Computed values

## beta-SiC, Fe_i center, q = +2, n_def = 1 × 10²⁰ cm⁻³, no scattering by free carriers
PBEsol (partly with r2SCAN force constants) + T-matrix and Boltzmann transport results
remark: the same calculation in r2SCAN missed its lab check on dopants that give free carriers; the defect's scattering is probably a little low
average inverse phonon lifetime due to defects at 2 THz: 0.36 ns⁻¹
average inverse phonon lifetime due to defects at 3 THz: 2.1 ns⁻¹
average inverse phonon lifetime due to defects at 4 THz: 7.7 ns⁻¹
average inverse phonon lifetime due to defects at 6 THz: 41 ns⁻¹
average inverse phonon lifetime due to defects at 8 THz: 110 ns⁻¹
average inverse phonon lifetime due to defects at 12 THz: 130 ns⁻¹